Simulation summary

[PET-MAD-S 1.6+D3(BJ) (machine-learned potential)] Mo5S6Se4 (Cm), sheet, 1 layer: cleavage energy = 0.45 J/m²
[r²SCAN+D3(BJ)-ATM] ReMoS3Te (Pmn21), 2D form, 4-layer: cleavage energy = 0.38 J/m²
[r²SCAN+D3(BJ)] Na2ZrCl6 (R-3), sheet, 1 layer: cleavage energy = 0.18 J/m²
[HSE06+D3] HfSHBr (R3m), sheet, 2 layers: cleavage energy = 0.42 J/m²
[r²SCAN+D3(BJ)] InBiSb2Te6 (Pm), 2D form, 2-layer: cleavage energy = 0.33 J/m²
[rVV10] HfSnSe3 (P21/m), 2D form, 2-layer: cleavage energy = 0.35 J/m²
[r²SCAN+D3(BJ)] neptunium triiodide (Cmcm), 2D form, 3-layer: cleavage energy = 0.26 J/m²
[rVV10] VNb3Te8 (R-3m), 2D form, 3-layer (remark: not the ground state): cleavage energy = 0.47 J/m²
[r²SCAN+D3(BJ)] phosphorus (P-3m1), 2D form, 1 ML: cleavage energy = 0.28 J/m²
[CHGNet 0.3.0+D3(BJ) (machine-learned potential)] UO2F2 (R-3m), sheet, 1 layer: cleavage energy = 0.13 J/m²
[PET-MAD-S 1.6+D3(BJ) (machine-learned potential)] CaPS3 (R-3), 2D form, 4-layer: cleavage energy = 0.26 J/m²
[rVV10] HfSTe (P2/m), 2D form, 2-layer: cleavage energy = 0.41 J/m²
[HSE06+D3] Bi2In3SbTe9 (Cm), sheet, 2 layers: cleavage energy = 0.22 J/m²
[r²SCAN+rVV10] thallium oxychloride (Pmmn), 2D form, 2-layer: cleavage energy = 0.22 J/m²
[HSE06+D3] Pt2S3Se (P2/m), sheet, 2 layers: cleavage energy = 0.36 J/m²
[PET-OMAD-S+D3(BJ) (machine-learned potential)] Ga2SeS (P-3m1), 2D form, 2-layer: cleavage energy = 0.43 J/m²